DFT results

Crystal  Symmetry  Case  Theory  Remark  Result
Ca3 Ge1 O1  Imma  +1% uniaxial strain along [100]  r2SCAN+D3(BJ)-ATM  -  energy relative to the unstrained cell 0.822 meV/atom; uniaxial stress, positive in tension 1.274 GPa
In1 Mg2 O6 Sb1  R3  +1% uniaxial strain along [0001]  PET-OMAD-S (machine-learned potential)  -  energy relative to the unstrained cell 0.658 meV/atom; uniaxial stress, positive in tension 1.869 GPa
Ru-Co-Ni compound RuCoNi2  Imm2  +0.75% uniaxial strain along [001]  PET-OMat-S (machine-learned potential)  -  energy relative to the unstrained cell 0.473 meV/atom; uniaxial stress, positive in tension 1.784 GPa
Ti-Cr-Mn compound Ti5CrMn6  Immm  -3% uniaxial strain along [010]  MACE-MPA-0 (machine-learned potential)  -  energy relative to the unstrained cell 10.30 meV/atom; uniaxial stress, positive in tension -8.392 GPa
S1 Se3 Zn4  Amm2  -0.5% uniaxial strain along [010]  Stillinger-Weber (force field)  -  energy relative to the unstrained cell 0.151 meV/atom; uniaxial stress, positive in tension -0.475 GPa
Hf-Al compound Hf4Al3  P6/mmm  +4.5% biaxial strain in the (0001) plane, other dimensions held  PET-OMat-S (machine-learned potential)  -  energy relative to the unstrained cell 55.11 meV/atom; mean in-plane stress, positive in tension 9.351 GPa
ZnSnP14  Pnma  -3% uniaxial strain along [010]  DFT (PBEsol)  doubtful  energy relative to the unstrained cell 9.160 meV/atom
As2 In5 N2 Sb1  R3m  -1% uniaxial strain along [0001]  DFT (PBEsol)  -  energy relative to the unstrained cell 0.805 meV/atom; uniaxial stress, positive in tension -1.045 GPa
HgZnSe2 (mercury zinc selenide)  Cm  +1.5% uniaxial strain along [11-20], other dimensions held  PET-MAD-S 1.6 (machine-learned potential)  -  energy relative to the unstrained cell 1.307 meV/atom; uniaxial stress, positive in tension 1.095 GPa
Ge2 La1 Mo2 O16 Y3  C2  +3% biaxial strain in the (010) plane  DFT (r2SCAN)  -  energy relative to the unstrained cell 18.59 meV/atom; mean in-plane stress, positive in tension 7.867 GPa
SrAg3Al2  P6/mmm  +3% uniaxial strain along [0001], other dimensions held  DFT (r2SCAN)  doubtful  energy relative to the unstrained cell 7.119 meV/atom
MnAlB (manganese aluminum boride)  C2/m  +2.4% biaxial strain in the (001) plane  DFT (r2SCAN)  -  energy relative to the unstrained cell 13.07 meV/atom; mean in-plane stress, positive in tension 8.114 GPa